First-principles data

formula  space group  case  functional  remark  result
precursor complex in the gas-phase ligand metathesis of Ga(C₂H₅)₃ with SiCl(CH₃)₃ giving Ga(C₂H₅)₂Cl and Si(CH₂CH₃)(CH₃)₃  -  singlet  PW6B95-D3(BJ)//ωB97X-D3(BJ)  not checked against measurements  enthalpy relative to the separated reactants at 298 K -31.0 kJ mol⁻¹
zinc-blende GaAs  F-43m  C on As's site next to a vacancy of As, net spin 0 μB at charge +2 and 1 μB at charge +1  r²SCAN  one charge is never the lowest (negative U); other motions may carry the capture; such barriers missed their lab check, and real ones can be far lower  non-radiative electron-capture barrier by Marcus theory, starting from charge state +2 0.08 eV
hydrogen-terminated silicon (110) with one Si-H bond per top-layer atom  -  etch step (*Si)(*SiH)Si(OH)2 + H2O(g) → (*SiH)Si(OH)3 + *SiH (H2O breaking the Si-Si back bond; once the site has reacted with 1 H2O), 1.25 nm² cell  HSE06-D3(BJ)//r2SCAN+rVV10  its k-points omit Γ, so the gap may be too wide  theoretical thin-slab energy gap before the reaction step, taking surface states into account 2.48 eV; energy of the highest occupied state of the initial slab, referenced to vacuum -5.43 eV; E_LUMO (slab, before reaction, vs. vacuum) -2.95 eV; theoretical Eg of the thin slab with adsorbed products, surface states included 2.54 eV
Ga7AlAs8  F-43m  interstitial W, an ordered alloy  r2SCAN with HSE06 band edges  a lower state may be missing  ZPL position for hole capture by a center of charge 0 0.84 eV; lattice relaxation energy for hole capture by the 0 charge state 0.16 eV; average phonon energy for hole capture in charge state 0 20 meV; lower limit on the Huang–Rhys factor for hole capture by a center of charge 0 7.7; classical hole capture barrier (q = 0) 0.74 eV; emission bandwidth at 300 K for hole capture by a center of charge 0 0.22 eV
adsorbate-free GaN(10-10)  -  ordered monolayer of the thiol C11H22S (R-SH → RS* + H*, R = undec-10-enyl, H* on a surface anion), 4.06 molecules per nm², 2 per cell  rev-vdW-DF2  not checked against measurements  average reaction energy per adsorbate (uncoated surface and gas as reference, negative = favourable) -3.50 eV; monolayer formation energy per unit area from the uncoated surface and the gas (negative if favourable) -14.2 eV/nm²
zinc-blende ZnS  -  Te atom occupying a S lattice site  DD-RSH-CAM  -  emission FWHM at 300 K for electron capture in charge state +1 0.37 eV
gaseous CoCp(CO)(CNMe)⁻  -  doublet, anion of: carbonyl(cyclopentadienyl)(methyl isocyanide)cobalt  ωB97X-D3(BJ)  -  stockholder (Hirshfeld) charge on Co 0.00 e; q_Hirshfeld(Cp) -0.46 e; CO ligand charge (Hirshfeld) -0.21 e; Hirshfeld group charge of methyl isocyanide -0.33 e; Co Hirshfeld spin population 1.49; cyclopentadienyl ligand spin population from Hirshfeld analysis 0.14
ordered Hf₀.₅Zr₀.₅O₂  Pc  Al atom occupying a Hf lattice site neighboring a Sr atom occupying a Hf lattice site, polar orthorhombic phase, Hf and Zr in alternate (001) planes, charge -3, atom: Al with 5 O at 1.82 to 2.18 Å, part of the defect  PBEsol ΔSCF on r2SCAN geometries  such values missed their lab check, which had only other elements  ΔEB(Al 2p) relative to Al_Hf (q = -1) -0.44 eV